First-principles data

monoclinic Ca3MgTa2N6 (C2/m) / r²SCAN / net magnetic moment μ: 0.0 Bohr magnetons per atom
tetragonal MgCd2Sb2 (P42/nmc), temperature: 300 / Boltzmann equation in PET-MAD, on a structure that the potential relaxed and DFT didn't / relative coherence contribution to the lattice thermal conductivity at 300 K (BTE, machine-learned potential): 31.85 % / relative contribution of four-phonon processes to the scattering of heat-carrying modes at 300 K, from the Boltzmann transport equation with a machine-learned potential: 18.5 % / mean free path above which phonons carry half of the heat at 300 K (Boltzmann transport, machine-learned potential): 17.3 nm / a-axis lattice thermal conductivity at 300 K (BTE, machine-learned potential): 0.67 W/m·K / BTE-calculated LTC along the b axis at 300 K using a machine-learning force field (MLFF): 0.67 W/m·K / lattice thermal conductivity along [001] at 300 K obtained by solving the BTE with MLIP force constants: 0.53 W/m·K
211 MAX phase Ti2AlC / r²SCAN / E_f: -0.8 eV atom⁻¹
tetragonal LaNiN (P42/mmc), (0 0 1) face, without spin polarization / r²SCAN / E_vac − E_F: 2.1 eV
Sc3Al5O12 (Ia-3d) / r²SCAN / fraction of the positive contribution to thermal expansion canceled by modes with negative Grüneisen parameters at 300 K (r2SCAN): 0.00 % / mean linear thermal expansion coefficient at 300 K within the full quasi-harmonic approximation (r2SCAN): 8.7 ppm/°C
orthorhombic Pb3La2Sn3S12 (Pmc21) / HSE / assured DOS mass m_d* for electrons from HSE06: 0.28 mₑ / minimum direct CB1–CB2 splitting near the CBM (HSE06, up to 5 eV): 0.33 eV / HSE06 limited electron DOS mass: 0.28 mₑ
cubic Y4N3 (I-43m) / GGA-PBEsol / K_0: 123 GPa
trigonal PbAs2O6 (P-31m) / r2SCAN+rVV10 / V/N: 13 Å3/atom